hydroxylated α-cristobalite SiO2(101) (4.9 OH/nm², single silanols), etch step (*O)3Si(OH) + H3PO4(g) → (*O)2Si(OH)(OPO(OH)2) + *OH (H3PO4 breaking the Si-O back bond), 1.63 nm² surface cell | transition-state theory on HSE06-D3(BJ)//r2SCAN+rVV10 with a CCSD(T) cluster correction (remark: r2SCAN+rVV10 missed its lab check on barriers) | log10 of the rate of passage through the TS in s⁻¹ per free site from the gas-phase reactant at 1 Torr and 250 °C -1.8 | log10 of the rate of passage through the TS in s⁻¹ per free site from the gas-phase reactant at 1 Torr and 600 °C -1.3 | log10 of the forward rate constant (s⁻¹) at 25 °C, starting from the adsorbed reactant -11.0 | log10 of the forward rate constant (s⁻¹) at 250 °C, starting from the adsorbed reactant -1.1 | log10 of the forward rate constant (s⁻¹) at 600 °C, starting from the adsorbed reactant 4.2
H-terminated Si(100)-(2×1), one H per dimer atom, etch step (*Si)2(*SiH)SiH + HCl(g) → (*Si)2(*SiH)SiCl + H2(g) (HCl replacing H), 1.18 nm² surface cell | transition-state theory on r2SCAN+rVV10 (remark: this method missed its lab check on barriers) | lg(r/s⁻¹) per free surface site at 25 °C, starting from the gas at a pressure of 1 Torr -14.6 | lg(r/s⁻¹) per free surface site at 250 °C, starting from the gas at a pressure of 1 Torr -6.9 | lg(r/s⁻¹) per free surface site at 600 °C, starting from the gas at a pressure of 1 Torr -2.6 | base-10 logarithm of the forward rate constant in s⁻¹ at 25 °C, with the adsorbed state as the initial state -7.9 | base-10 logarithm of the forward rate constant in s⁻¹ at 250 °C, with the adsorbed state as the initial state 0.7
4H-SiC(000-1) with single-bilayer steps and hydrogen passivation everywhere but the reaction site, reaction SiCl4(g) → SiCl3* + Cl* (dissociative adsorption; SiCl3 goes to the C atom and Cl to the Si atom) at an atom of a step's edge and the lower terrace's nearest (bare Si and bare C), 2.62 nm² surface cell | transition-state theory on RPBE//r2SCAN+rVV10 (remark: r2SCAN+rVV10 missed its lab check on barriers) | log rate (base 10, s⁻¹ per free site) with the gas at 1 Torr as the initial state, at 1100 °C -3.1 | log rate (base 10, s⁻¹ per free site) with the gas at 1 Torr as the initial state, at 1350 °C -2.3 | log rate (base 10, s⁻¹ per free site) with the gas at 1 Torr as the initial state, at 1600 °C -1.8
dimerized Si0.5Ge0.5(100)-(2×1) with all dimer atoms singly capped by hydrogen, etch step (*GeH)(*Si)2SiF + HF(g) → (*Si)2SiF2 + *GeH2 (HF breaking the Si-Ge dimer bond), scission of the 2.46 Å bond at the Si center initially coordinated by one F (1.62 Å), two Si (2.35, 2.36 Å) and one Ge (2.46 Å), 1.22 nm² cell | transition-state theory on RPBE//r2SCAN+rVV10 (remark: r2SCAN+rVV10 missed its lab check on barriers; one random arrangement of the alloy) | log10 of the rate of passage through the TS in s⁻¹ per free site from the gas-phase reactant at 1 Torr and 25 °C -18.4 | log10 of the rate of passage through the TS in s⁻¹ per free site from the gas-phase reactant at 1 Torr and 250 °C -9.1 | log10 of the rate of passage through the TS in s⁻¹ per free site from the gas-phase reactant at 1 Torr and 600 °C -4.1